| compound | space group | theory | theoretical band gap [eV] |
|---|---|---|---|
| SrBe3O4 | P-62c | hybrid DFT (HSE06) | 5.73 |
| rhombohedral Pb2PoSe | R-3m | hybrid DFT (HSE06) | 0.68 |
| hexagonal Sr4Cu3Zn | P-6m2 | DFT (r2SCAN) | 0.00 |
| LiTi2Ga | Fm-3m | DFT (r2SCAN) | 0.00 |
| tetragonal Rb2CaBiI | P4/nmm | hybrid DFT (HSE06) | 1.80 |
| monoclinic Ca4SbBr5 | C2/m | r²SCAN+rVV10 | 1.57 |
| triclinic Y6NiI10 | P-1 | r²SCAN+rVV10 | 0.59 |
| La3ZrSb2 | P-4m2 | DFT (r2SCAN) | 0.00 |